First-principles data

DFT (PBEsol) run on C (Fd3̄m), vanadium diffusing interstitially, path: the lowest for long-range travel, charge 0 finished: migration energy = 2.26 eV
ωB97M-V//r2SCAN+rVV10 run on GaN(101̄0) surface terminated by one NH₂ per top-layer Ga and one H per top-layer N, reaction N-GaMe2* + NH3 → N-GaMe(NH2)* + CH4 (co-reactant's ligand exchange; following N-H* + GaMe3 → N-GaMe2* + CH4; the grafted Ga is bonded to one N and one NH2 of the surface), 0.99 nm² slab cell (remark: not checked against measurements) finished: binding energy before reaction (negative if bound) = -0.47 eV, ΔE_rxn from the separated reactants to the separated products = -0.03 eV, reaction energy at the most stable site found, from separated reactants to separated products = -0.74 eV, E(adsorbed products) − E(separated reactants), before desorption = -0.29 eV, E_des of the gaseous product = 0.27 eV
r2SCAN+rVV10 run on hafnium adatom on ruthenium (0001) (remark: this method missed its lab check on barriers; the program warned about an electronic state) finished: hopping diffusion barrier E_hop along the lowest-barrier direction = 0.402 eV
PBE0-D3(BJ) run on the gas-phase reaction SnEt4 + H2S → SnEt3(SH) + C2H6 (remark: not checked against measurements; the barrier from the reactants' complex may be much higher) finished: Δ‡H (one step, 298 K, from separated reactants) = 117.7 kJ/mol, entropic term ΔS‡ of the one-step barrier at 298 K and 1 bar, measured from separated reactants = -153 J/(mol K)
r2SCAN+rVV10 run on bare α-Al2O3(0001), surface O atom (bonded to 2 Al, and to Si of the adsorbate; 0.3 Å above the adsorbate-free surface's top heavy atom) beside reacted SiH3(NEt2) (split into C4H12NSi (on Al and O) and H (on Al)), coverage 0.73 per nm² (remark: other products may be lower) finished: min. O-Al bond distance = 1.92 Å, length of the longest oxygen–aluminum bond = 1.96 Å, length of the O-Si bond to the adsorbed species = 1.69 Å
r2SCAN ΔSCF run on Mo(110)/a-Al₂O₃/Mo(110) stack with 6.2 extra O atoms per nm², Al atom (bonded to 6 O at 1.87 to 2.09 Å; bonded to the added O; 3.3 Å into the amorphous Al2O3 from the electrode's outer plane) at interstitial O (3.5 Å into the amorphous Al2O3 from the electrode's outer plane) in a stack (remark: atoms' shifts narrowly missed their lab check; one small model of the interface; the stack has a lower, rebuilt form; includes a wider rearrangement of the stack; the shift's zero is unsure by a few tenths of an eV; the frozen core made Al's shifts 12% off in test molecules) finished: Al 2p XPS peak shift toward higher binding energy relative to the mean line of defect-free a-Al₂O₃ at 3–5.5 Å from the metal = -0.21 eV
HSE06 hybrid DFT run on ordered In₀.₁₂₅Al₀.₈₇₅N (Cm), substitutional Sb on the In site (Sb_In), alloy with ordered site occupancies (remark: a charge may not be stable) finished: 300 K emission peak width (FWHM) for capture of a VBM hole by the +1 charge state = 0.71 eV
scalar-relativistic CCSD(T) run on an isolated pair of neutral F and Te atoms, lowest electronic state found, head-on collision, by centre-of-mass energy (remark: not checked against measurements) finished: closest-approach distance at 1 eV = 1.495 Å, closest-approach distance at 3 eV = 1.441 Å, closest-approach distance at 10 eV = 1.325 Å, closest-approach distance at 30 eV = 1.163 Å, closest-approach distance at 100 eV = 0.945 Å, closest-approach distance at 300 eV = 0.711 Å
DFT (PBEsol) run on 180° domain wall on the (110) plane of Pca2_1 ZrO₂, a twin that exchanges a and b, by the operation (b,-a,-c) (remark: not checked against measurements) finished: ΔP across the domain wall with O confined to its cation tetrahedron = 108.8 μC/cm2
r2SCAN meta-GGA run on SiC (polytype 3C, space group F-43m, dopant Sn, C-site dopant occupancy 3.7%, concentration 1.8×10²¹ cm⁻³), ordered array of charge-neutral dopants, undoped r2SCAN cell parameters, dopant point group -43m (remark: not checked against measurements) finished: mean Sn nearest-neighbour bond length = 2.248 Å, displacement Δr of Sn relative to the host lattice site = 0.00 Å, ⟨d_NN⟩ of the replaced atom in the pure host = 1.887 Å
harmonic transition-state theory on RPBE//rev-vdW-DF2 run on the reaction CH2C* → CH2* + C* on Al-terminated Al3Ta(110) finished: log10 of the rate constant of the forward reaction in s⁻¹ at 200 °C = -6.8, log10 of the rate constant of the forward reaction in s⁻¹ at 300 °C = -3.3, log10 of the rate constant of the forward reaction in s⁻¹ at 400 °C = -0.8, log10 of the reverse reaction rate per site in s⁻¹ at unit coverages and 300 °C = 3.9
r2SCAN+rVV10 run on clean antimony-terminated silicon (001) surface, 2×1, reaction S (adatom) + Sb (top layer) → S (top layer) + Sb (adatom) (incorporation of an adatom), 2.36 nm² slab cell finished: mean length of the bonds between the sulfur adatom and neighbouring substrate atoms = 2.46 Å, average S–host bond length for S in the top layer = 2.33 Å
optB88-vdW//rev-vdW-DF2 run on PtAl₂ (Fm3̄m), (111) slab, outer planes as cut: Pt/Al/Al/Pt at depths of 0.0/0.9/2.6/3.4 Å (remark: not checked against measurements) finished: specific surface energy (at mid-range chemical potentials) = 2.2 J/m²
r2SCAN ΔSCF on HSE06 geometries run on HfO₂/SiO₂ on Si₀.₇₅Ge₀.₂₅(001) pseudomorphically strained to Si, Si atom (bonded to 4 O at 1.60 to 1.64 Å; 3.0 Å into the amorphous SiO2 from the Si0.75Ge0.25/SiO2 interface at the channel's upper face) in a stack (remark: atoms' shifts narrowly missed their lab check; one small model of the interface; the alloy is an ordered stand-in; the frozen core made Si's shifts 12% too large in test molecules; includes this model's interface dipole) finished: Si 2p BE shift (reference: mean peak position inside the Si₀.₇₅Ge₀.₂₅) = 4.06 eV
DFT (PBEsol) run on rutile-structured TiO₂ with 2 aluminum substituted for titanium and 1 missing oxygen atom per 8 formula units, lowest-energy configuration found, (101) film under +1% biaxial strain, space group P1, ideal rutile axes, single domain, 0 K, constant strain (remark: the same calculation in r2SCAN+rVV10 missed its lab check; r2SCAN+rVV10 missed a lab check of how strain shifts anatase's soft mode; undoped rutile TiO2 comes out much too soft) finished: field-induced polarization perpendicular to the film at 1 MV/cm, for the softer field polarity = 6.16 μC/cm2, out-of-plane energy storage density at 1 MV/cm (softer polarity) = 3.06 J/cm³
r2SCAN+rVV10 run on bare Co(0001), tricarbonyl(trimethylenemethane)ruthenium adsorbed, 0.84 nm² cell (remark: the adsorbed molecule has a nearly broken bond) finished: molecular ΔE_ads (negative for binding) = -3.01 eV